{"formula": "TiAsTe4", "sg": "P2/m", "xc": "rev-vdW-DF2", "calculated band gap [eV]": 0.00}
{"formula": "Al5As4InSb2", "sg": "P3m1", "xc": "HSE06", "calculated band gap [eV]": 1.26}
{"formula": "C4Cl3CoGeO4", "sg": "R3", "xc": "DD-RSH-CAM", "calculated band gap [eV]": 7.18}
{"formula": "Ge2Ni2Ru5Si2", "sg": "P3m1", "xc": "revTPSS", "calculated band gap [eV]": 0.00}
{"formula": "BrF6Na", "sg": "R-3m", "xc": "PET-MAD-S 1.6 (machine-learned potential)", "formation energy [eV/atom]": -1.45}
{"formula": "ordered CdS0.25Se0.5Te0.25", "sg": "P-4m2", "case": "-0.5% strain applied along the [001] axis", "xc": "PET-OMAD-S+D3(BJ) (machine-learned potential)", "volume [Å³/atom]": 27.7}
{"formula": "Al5CoMn4", "sg": "P4/mmm", "xc": "HLE17", "density of states within about 0.2 eV of the Fermi level [states/eV per atom]": 0.569, "spin polarisation near the Fermi level [%]": -44.55, "largest spin moment on one atom [μB]": 3.294}
{"formula": "MoOBr4", "sg": "I4", "xc": "r2SCAN", "remark": "doubtful: it includes the strain energy of another functional's geometry", "formation energy [eV/atom]": -1.06}
{"formula": "Ti2V2SSe7", "sg": "P3m1", "xc": "HSE06+D3(BJ)", "net magnetic moment [μB/atom]": 0.17}
{"formula": "trirutile O6Ta2V", "case": "(001) biaxial strain, ε = +2%", "xc": "PBEsol", "remark": "not the ground state", "reflectance at 589 nm [%]": 12.08, "refractive index at 589 nm": 1.746, "extinction coefficient at 589 nm": 0.635, "refractive index at 193 nm": 1.997, "extinction coefficient at 193 nm": 1.409}
{"formula": "As2S2Se", "sg": "R-3m", "xc": "HSE06+D3", "mean electron effective mass [m_e]": 0.19}
{"formula": "Au7Cu2", "sg": "P-31m", "xc": "HSE06", "density of states within about 0.2 eV of the Fermi level [states/eV per atom]": 0.220}
{"formula": "CoPt2Cu3", "sg": "Pmmm", "xc": "LDA (VWN)", "net magnetic moment [μB/atom]": 0.39}
{"formula": "BaPdS2", "sg": "Cmcm", "case": "-1% biaxial strain in the (001) plane", "xc": "LDA", "calculated band gap [eV]": 0.44}
{"formula": "Mg2O7Ta2", "sg": "Fd-3m", "xc": "AM05", "calculated band gap [eV]": 2.97}
{"formula": "Cs3FH2", "sg": "Cmmm", "xc": "WC", "hole mass (harmonic mean over directions) [m_e]": 0.562, "shear modulus (Hill average) [GPa]": 10.06, "Young's modulus (Hill average) [GPa]": 24.85, "highest zone-centre vibration of the computed cell [cm⁻¹]": 630.0, "energy relative to the I4/mmm order [meV/atom]": 0.309, "Poisson's ratio (Hill average)": 0.235}
{"formula": "C8H10N2", "sg": "P21/c", "case": "8 GPa", "xc": "HSE06+D3(BJ)", "calculated band gap [eV]": 6.81}
{"formula": "Sn2TaZr3", "sg": "P-3m1", "xc": "HSE12", "density of states within about 0.2 eV of the Fermi level [states/eV per atom]": 0.312}
{"formula": "Co8Ir", "sg": "I4/mmm", "xc": "PET-OMat-S (machine-learned potential)", "volume [Å³/atom]": 11.3}
{"formula": "C7H3F2N", "sg": "P21/m", "case": "at 1 GPa", "xc": "HSE06+D3(BJ)", "calculated smallest direct gap [eV]": 4.421}
{"formula": "C20H20AsF6O4S12", "sg": "P-1", "case": "at 2 GPa", "xc": "OFR2", "density of states within about 0.4 eV of the Fermi level [states/eV per atom]": 0.069}
{"formula": "CdHgZn2Te4", "sg": "Pmm2", "case": "Pm order with 62% unlike pairs", "xc": "CAM-B3LYP", "remark": "doubtful: it includes the strain energy of another functional's geometry", "energy relative to the Pm order with 46% unlike pairs [meV/atom]": 1.524}
{"formula": "ClLiO2", "sg": "Cmcm", "xc": "LDA", "calculated band gap [eV]": 2.37}
{"formula": "ordered Sn0.375Ge0.3125Si0.3125", "sg": "P3m1", "xc": "r2SCAN", "lattice constant a [Å]": 4.192, "lattice constant c [Å]": 27.56, "density [g/cm³]": 4.812, "mean distance to the nearest neighbour [Å]": 2.527, "shortest distance from Si to its first shell of neighbours [Å]": 2.375, "longest distance from Si to its first shell of neighbours [Å]": 2.623}